Computed values

We ran r2SCAN+rVV10 with HSE06 band edges on Al(100)/1L WSSe (S side down) (remark: this method failed a lab check: a barrier's change between two contacts, against spectra) and found that its n-type Schottky barrier is 0.501 eV and its p-type Schottky barrier is 1.429 eV.

When a Nb3Ga2 contact on Ga2AsSb(110) is calculated with r²SCAN, the interfacial energy γ is 1.05 J/m2.

When Ni3Sn4(001) [C2/m] with a NiSi(111) [Pnma] overlayer is calculated with r2SCAN+rVV10, the work of separation (WoS) is 2.87 J/m2, the minimum distance across the interface d_min is 2.25 Å and the Φ(NiSi) − Φ(Ni3Sn4) is 0.06 eV.

When NbN(100) [Fm-3m] with a NiB(010) [Cmcm] overlayer is calculated with r2SCAN+rVV10, the work of separation (WoS) is 2.08 J/m2, the minimum distance across the interface d_min is 2.02 Å and the Φ(NiB) − Φ(NbN) is 1.89 eV.

When a ScPd3 contact on GaP(100) is calculated with r²SCAN, the interfacial energy γ is 0.48 J/m2.

When TaN(110)/1L WSSe (S side down) is calculated with r2SCAN+rVV10, the W_ad (unrelaxed) is 1.399 J/m2, the height of the monolayer above the substrate surface is 2.491 Å, the work function Φ of the contact is 4.334 eV and the vacuum level with the sheet relative to that without it is -0.592 eV.

We ran r²SCAN on amorphous Ge0.9Al0.1O1.95 on InAs (remark: a learned potential made the glass; this method failed its lab check) and found that its insulator mass density ρ is 3.483 g/cm3 and its electronic contribution to the insulator's dielectric constant is 2.551.

We ran r2SCAN+rVV10 with HSE06 band edges on P-6m2 TaN(10-11) on P-421m BaSe3(101) (remark: this method failed a lab check: a barrier's change between two metals on one substrate) and found that its n-type Schottky barrier is 0.70 eV and its p-type Schottky barrier is 1.16 eV.

We ran r2SCAN+rVV10 on NbSb2(001) [C2/m] with a NiSb2(010) [Pnnm] overlayer and found that its work of separation (WoS) is 2.00 J/m2, its minimum distance across the interface d_min is 2.68 Å and its Φ(NiSb2) − Φ(NbSb2) is 1.21 eV.

We ran r2SCAN+rVV10 on I4/mmm Sr2ZnN2(001) on Pnma CaTiO3(010) and found that its work of separation (WoS) is 3.04 J/m2, its minimum distance across the interface d_min is 2.07 Å and its interface dipole is -3.97 eV.

When Cmcm FeAl6(001) on Cmce LaOS(111) is calculated with r2SCAN+rVV10, the minimum distance across the interface d_min is 1.78 Å and the interface dipole is 2.50 eV.

We ran r2SCAN+rVV10 on K(110) deposited on VSi-terminated V3Si(001) (A15 structure) and found that its interfacial cleavage energy is 1.18 J/m2, its W_adh (upper limit 2 × metal surface energy) is 0.26 J/m2, its contact angle θ is 0 deg and its interfacial spacing d is 2.67 Å.